Computed values

| Formula | Space group | System | Functional | Result | expt. |
|---|---|---|---|---|---|
| BaZnAgSnGe | Imm2 | - | hybrid DFT (HSE06) | calculated VBM–CBM gap 0.00 eV | - |
| Bi2O2Se | I4/mmm | +1.5% biaxial strain in the (110) plane | PET-MAD-S 1.6 (machine-learned potential) | E_strain 4.069 meV per atom; average of the two in-plane principal stresses (tension taken as positive) 2.252 GPa | - |
| CaMgPb | Pnma | - | hybrid DFT (HSE06) | density of states N(E) averaged over approximately EF ± 0.4 eV 0.107 states/eV per atom | - |
| magnesium metastannate | R32 | - | hybrid DFT (HSE06) | calculated VBM–CBM gap 4.03 eV | MgSnO3 (phase not stated): optical gap 3.38 eV (film, direct allowed, spray-deposited from 1:1 Mg:Sn solution, annealed at 500 C, Tauc plot) |